First-principles data

DFT (LDA) gives Cd5Zn3S3Se5 (P3m1, no. 156) (remark: doubtful: it includes the strain energy of another functional's geometry) an E_form of -0.59 eV per atom.
BEEF-vdW gives Mn3FePt2Al6 (I4mm) a computed band gap of 0.00 eV.
MACE-MPA-0 (machine-learned potential) predicts that Sc4AsP2Se (P4/mmm, no. 123) has a cell volume per atom of 19.5 A^3/atom.
DFT (r2SCAN) predicts that AlSiO3 (P-31m, no. 162) has a harmonic mean of the directional hole effective masses of 0.860 m0, a Voigt–Reuss–Hill shear modulus of 97.96 GPa, a VRH Young's modulus of 246.4 GPa, a C11 of 390.8 GPa, a C12 of 99.85 GPa and a C13 of 78.06 GPa.
hybrid DFT (HSE06) gives the point defect Cd(Al) (14-fold site) in ScTiNi4Al2 (P4/mmm, no. 123) (1 out of 8) an electronic DOS in a window of about ±0.4 eV centered on the Fermi energy of 0.450 states/eV per atom.
r2SCAN+D3(BJ) predicts that MoSn5 (I4/mcm, no. 140) has an electronic DOS in a window of about ±0.4 eV centered on the Fermi energy of 0.218 states/eV per atom.
DFT-PBEsol gives Sc8As3PSb4 (I4/mmm) an electronic DOS in a window of about ±0.4 eV centered on the Fermi energy of 0.173 states/eV per atom, a Voigt–Reuss–Hill shear modulus of 45.55 GPa, a VRH Young's modulus of 115.2 GPa, a maximum phonon frequency at Γ (simulation cell) of 290.1 cm-1, a Sc2AsSb–Sc2PSb mixing energy (P4/mmm endmembers as reference) of -0.613 meV/atom and a Hill-averaged Poisson ratio of 0.264.
DFT (LDA) gives Sr5Ga2 (001) (C2/c, no. 15) (8.1 Å slab) (remark: doubtful: it includes the strain energy of another functional's geometry) an E_surf of 0.74 J m⁻².
r2SCAN+SOC predicts that PtAg2 (P2/m, no. 10) has an electronic DOS in a window of about ±0.4 eV centered on the Fermi energy of 0.398 states/eV per atom.
DFT (LDA) gives SiO2 (P6222, no. 180) (remark: doubtful: it includes the strain energy of another functional's geometry) an E_form of -3.02 eV per atom. Experimentally, SiO2 (phase not stated) has a formation enthalpy of -910 kJ/mol (298 K).
DFT-PBEsol gives the (010) surface of Ba6PtS5 (C2/m) (20.1 Å film) an electron affinity χ of 2.21 eV.
DFT-PBEsol gives Hf4MoGe3 (101) (I4/mcm, no. 140) (11.7 Å slab) a computed band gap of 0.00 eV.
DFT (r2SCAN) gives a neutral Au-on-Ca antisite in CaAuAl (Pnma) (24-atom cell) an electronic DOS in a window of about ±0.4 eV centered on the Fermi energy of 0.387 states/eV per atom.
DFT-PBEsol gives S substituting for Te in Sc6CuTe2 (P-62m) (1 in 6) a substitution energy E_sub of -0.49 eV.
DFT (r2SCAN) predicts that the (110) surface of Rb2TaF2Br4 (C2/m) (5.9 Å film) has an E_surf of 0.07 J m⁻².
rev-vdW-DF2 predicts that the point defect Au(Ge) in GeS2 (P42/nmc, no. 137) (1 out of 8) has a total magnetization of the cell of 0.972 μ_B and a maximum atom-resolved spin moment of 0.089 μ_B.